1. HfNb₃C₄ (Pm3̄m, cubic), isolated F impurity: DFT (r2SCAN) enthalpy of solution of F substituting for C -3.36 eV, solution energy of F on the C site at saturation 1.17 eV, ΔV per F-for-C substitution 6.3 Å³
2. ZrAl4C4 (P-3m1), dilute F solute: DFT (r2SCAN) enthalpy of solution of F substituting for C -4.31 eV, solution energy of F on the C site at saturation 0.72 eV, ΔV per F-for-C substitution 2.7 Å³
3. delta-WC, isolated F impurity: DFT (r2SCAN) enthalpy of solution of F substituting for C 0.17 eV, solution energy of F on the C site at saturation 3.54 eV, ΔV per F-for-C substitution 2.7 Å³
4. Nb₄AlC₃ (P6₃/mmc, hexagonal), isolated F impurity: DFT (r2SCAN) enthalpy of solution of F substituting for C -2.75 eV, solution energy of F on the C site at saturation 2.24 eV, ΔV per F-for-C substitution 4.4 Å³